DFT results

compound, space group, system, method, density of states within about 0.2 eV of the Fermi level [states/eV per atom], shear modulus (Hill average) [GPa], Young's modulus (Hill average) [GPa], elastic constant C11 [GPa], elastic constant C12 [GPa], elastic constant C44 [GPa]
YGa3, Pm-3m, on the lattice of YAl3, DFT (LDA), 0.428, 44.40, 112.1, 138.7, 48.63, 44.00